{"formula": "Ba2BiI", "sg": "R-3m", "xc": "WC", "average electron effective mass [m_e]": 0.40}
{"formula": "BaSrGe2Se4", "sg": "P2/m", "xc": "optB88-vdW", "directionally averaged hole effective mass (harmonic mean) [m_e]": 0.534}
{"formula": "Lu6In2O", "sg": "Fm-3m", "xc": "GGA-PBEsol", "density of electronic states g(E) within roughly 0.2 eV on either side of the Fermi level [states/eV per atom]": 0.847}
{"formula": "TlNO2", "sg": "P3_121", "case": "(0001)-plane biaxial strain: -2.4%", "xc": "HSE", "average electron effective mass [m_e]": 1.01}
{"formula": "K2AgRhCl6", "sg": "Fm-3m", "xc": "HSE", "computed E_gap [eV]": 2.4}
{"formula": "Ga2Si2O7", "sg": "C2/m", "xc": "GGA-PBEsol", "E_form [eV atom⁻¹]": -2.4}
{"formula": "ZrMo3Se8", "sg": "R-3m", "xc": "rev-vdW-DF2", "density of electronic states g(E) within roughly 0.4 eV on either side of the Fermi level [states/eV per atom]": 0.563}
{"formula": "CuMoO4", "sg": "Cmcm", "case": "+1.6% uniaxial strain along [100]", "xc": "evGW0@r2SCAN", "computed E_gap [eV]": 4.1}
{"formula": "ZnGa2O4", "sg": "Cmcm", "xc": "SevenNet-0 (machine-learned potential)", "E_form [eV atom⁻¹]": -1.7}
{"formula": "Ge2SnSiO8", "sg": "Pmmm", "case": "+2% uniaxial strain along [001]", "xc": "r²SCAN", "a-axis lattice constant [Å]": 2.900, "b-axis lattice constant [Å]": 6.264, "unit-cell edge length c [Å]": 6.488, "mass per unit volume [g/cc]": 5.919, "mean nearest-neighbor separation [Å]": 1.860, "shortest O–neighbor distance in the first coordination shell [Å]": 1.758}
{"formula": "CuBeSe2", "sg": "I-42d", "xc": "WC", "density of electronic states g(E) within roughly 0.2 eV on either side of the Fermi level [states/eV per atom]": 0.674}
{"formula": "Ag2InAlS2TeSe", "sg": "P1", "xc": "r²SCAN", "directionally averaged hole effective mass (harmonic mean) [m_e]": 0.409}
{"formula": "Sr4SSe3", "sg": "Cmmm", "case": "on the lattice of Ba4SSe3", "xc": "PET-OMAD-S (machine-learned potential)", "Hill shear modulus [GPa]": 18.81, "Young's modulus E in the Hill approximation [GPa]": 44.41, "Poisson's ratio from the Hill-averaged bulk and shear moduli": 0.180, "longitudinal sound speed in the polycrystalline material [km s⁻¹]": 3.595, "polycrystalline shear wave velocity [km s⁻¹]": 2.245, "θD from the mean sound velocity [K]": 226.3}
{"formula": "MnPt4Li3", "sg": "Pmmm", "xc": "BEEF-vdW", "remark": "doubtful: it includes the strain energy of another functional's geometry", "E_form [eV atom⁻¹]": -0.5}
{"formula": "MoNi2Ga", "sg": "P4/mmm", "xc": "GGA-PBEsol", "c13 [GPa]": 184.6, "c33 [GPa]": 265.1, "c44 [GPa]": 138.1, "Poisson's ratio from the Hill-averaged bulk and shear moduli": 0.317, "longitudinal sound speed in the polycrystalline material [km s⁻¹]": 5.938, "polycrystalline shear wave velocity [km s⁻¹]": 3.075}
{"formula": "PdS2F6", "sg": "P-1", "xc": "rev-vdW-DF2", "E_form [eV atom⁻¹]": -1.3}
{"formula": "SrCa2Cr3Ni3P6", "sg": "F222", "case": "external pressure of 6 GPa", "xc": "r²SCAN", "density of electronic states g(E) within roughly 0.4 eV on either side of the Fermi level [states/eV per atom]": 0.542}
{"formula": "LaCuS3", "sg": "R-3c", "xc": "HSE", "remark": "doubtful: it includes the strain energy of another functional's geometry", "E_form [eV atom⁻¹]": -1.1}
{"formula": "Cs2InCrBr6", "sg": "Fm-3m", "xc": "r²SCAN", "remark": "not the ground state", "computed E_gap [eV]": 0.9}
{"formula": "CoCu4Ag4", "sg": "I4/mmm", "xc": "PBEsol+DMFT", "remark": "not the ground state", "maximum PM-phase persistent d-shell moment [Bohr magnetons]": 1.792, "maximum short-time (τ = 0) d-shell moment [Bohr magnetons]": 1.913}
{"formula": "Pd3InSn2", "sg": "P-6m2", "case": "external pressure of 4 GPa", "xc": "HSE", "computed E_gap [eV]": 0.0}
{"formula": "Cs2La2TeSe3", "sg": "P3m1", "case": "(11-20)-plane biaxial strain: +1%", "xc": "r²SCAN", "remark": "doubtful", "average electron effective mass [m_e]": 0.61}
{"formula": "CoCu", "sg": "P3m1", "xc": "TM", "density of electronic states g(E) within roughly 0.2 eV on either side of the Fermi level [states/eV per atom]": 0.497, "average Fermi velocity [10⁵ m/s]": 5.143, "spin polarization near EF [%]": -36.72, "largest on-site spin moment [Bohr magnetons]": 1.653}
{"formula": "scheelite-type BaWO4", "case": "under +6.75% shear between [001] and [110]", "xc": "optB88-vdW", "remark": "doubtful", "average electron effective mass [m_e]": 1.55}
{"formula": "HgSnBi2", "sg": "Fm-3m", "xc": "GGA-PBEsol", "average volume per atom [Å3/atom]": 28}
{"formula": "C6H10Te6", "sg": "C2", "case": "external pressure of 6 GPa", "xc": "rVV10", "density of electronic states g(E) within roughly 0.4 eV on either side of the Fermi level [states/eV per atom]": 0.187}
{"formula": "Cu4Ge2TeSSe4", "sg": "Cm", "case": "(010)-plane biaxial strain: -1%", "xc": "r²SCAN", "average volume per atom [Å3/atom]": 22}
{"formula": "WAs4", "sg": "C2/c", "xc": "rev-vdW-DF2", "computed E_gap [eV]": 0.0}
{"formula": "YGe3", "sg": "Cmcm", "xc": "vdW-DF-cx", "density of electronic states g(E) within roughly 0.2 eV on either side of the Fermi level [states/eV per atom]": 0.315}
{"formula": "CoNiAl2", "sg": "P4/mmm", "xc": "GAM", "wavenumber of the lowest-lying optical phonon at the Brillouin zone centre (negative if imaginary) [cm^-1]": 199.0}
{"formula": "TiW2Al6", "sg": "C222", "case": "external pressure of 6 GPa", "xc": "r²SCAN", "a-axis lattice constant [Å]": 4.817, "b-axis lattice constant [Å]": 8.318, "unit-cell edge length c [Å]": 6.737, "mass per unit volume [g/cc]": 7.104, "mean nearest-neighbor separation [Å]": 2.599}
{"formula": "YScCS", "sg": "P6_3mc", "xc": "HSE", "wavenumber of the lowest-lying optical phonon at the Brillouin zone centre (negative if imaginary) [cm^-1]": 81.39}